Simulation summary

Within r2SCAN+rVV10, cubic Zr2WPd [Fm-3m, #225] (NSP calculation) is found to have a mean atomic volume of 18 Å^3/atom.
monoclinic Rb2Zn3O4 [C2/c, #15] was studied in r2SCAN+rVV10, where its total magnetic moment per atom equals 0.0 Bohr magnetons per atom.
Within DFT (r2SCAN), monoclinic CaHo2Ni2 [C2/m, #12] is found to have a density of 6.98 g/cc and a total DOS at the Fermi energy of 0.76 per eV per atom.
orthorhombic lanthanum dititanate [Cmc21, #36] was studied in DFT (r2SCAN), where its formation enthalpy equals -3.6 eV/atom.
Within DFT (r2SCAN), the (001) surface plane of tetragonal ThCo2Si2 [I4/mmm, #139] is found to have a r²SCAN adsorption energy E_ads of molecularly adsorbed CH4 of -0.13 eV.
Within RPBE, the (001) surface plane of tetragonal Er2NiBi2 [P-4m2, #115] is found to have a C adsorption energy (RPBE) of 3.97 eV, a CH3 adsorption energy (RPBE) of 1.18 eV and a difference in adsorption energy (C minus CH3) calculated with the RPBE functional of 2.79 eV.
As measured, SrSeO3 (phase not stated) has a formation enthalpy of -250.4 kcal/mol (298 K). monoclinic strontium selenite [P21/m, #11] was studied in rev-vdW-DF2, where its formation enthalpy equals -2.0 eV/atom.
La2Pd8B [Amm2] was studied in DFT (r2SCAN), where its mean atomic volume equals 18 Å^3/atom.
The (01-12) surface plane of rhombohedral LaAgO2 [R-3m, #166] was studied in DFT (r2SCAN), where its ionization energy equals 4.8 eV.
The (100) surface plane of cubic Be4P6N12Se [I-43m, #217] was studied in DFT (r2SCAN), where its specific surface energy equals 2.7 J/m².
Within r2SCAN, 4H-SiC, doped with 10^18.34 cm⁻³ Al, grown at 1500 °C with anion share 1 (remark: an upper limit) is found to have a decimal logarithm of the compensation charge density in cm⁻³ of 12.
The (11-1) surface plane of monoclinic Sr2Ir2Al [C2/c, #15] was studied in DFT (PBE), where its work function φ equals 2.7 eV.
Within DD-RSH-CAM, rhombohedral CaMg2Cl6 [R-3, #148] is found to have a calculated bandgap of 8.9 eV.
The (0001) surface plane of hexagonal La2Os2Cl [P-6m2, #187] was studied in DFT (r2SCAN), where its specific surface energy equals 0.1 J/m².
BiPO4 [I41/a] was studied in DFT (r2SCAN), where its total magnetic moment per atom equals 0.0 Bohr magnetons per atom.
The (3-1-21) surface plane of Chevrel-phase HgMo6S8 was studied in DFT (r2SCAN), where its specific surface energy equals 0.6 J/m².
the defect formed in GaN by removing 2 N and inserting 1 C (charge state −1, geometry 07747e) was studied in PBEsol, where its E − E_initial equals -4.40 eV.
Within r2SCAN, InSe, doped with 10^17.45 cm⁻³ P, grown at 650 °C with anion share 1 (remark: in holes, at the solubility limit) is found to have a base-10 logarithm of the doping limit per cm³ of 16.83.
Within DFT (r2SCAN), tetragonal DyNi2BeSi [P4/nmm, #129] (remark: 4f moments left out) is found to have a total magnetic moment per atom of 0.0 Bohr magnetons per atom.
Within HSE06, with the vacuum from r2SCAN, the (10-10) surface plane of hexagonal AuInO2 [P63/mmc, #194] (against: TiO2) is found to have an ionisation potential at the HSE06 level of 5.84 eV and a HSE06 electron affinity of 4.78 eV.
tetragonal LaLuAs [I4/mmm, #139] was studied in r2SCAN+rVV10, where its formation enthalpy equals -1.1 eV/atom.
Within DFT (r2SCAN), tetragonal CsRbGa2O4 [I-4, #82] is found to have a density of 5.13 g/cc and a cohesion energy of 4.30 eV/atom.
Within DFT (r2SCAN), tetragonal Lu2MgNiCd [P4mm, #99] is found to have a total magnetic moment per atom of 0.0 Bohr magnetons per atom.
The (010) surface plane of marcasite-type iron diselenide (NSP calculation) was studied in r2SCAN+rVV10, where its specific surface energy equals 1.4 J/m².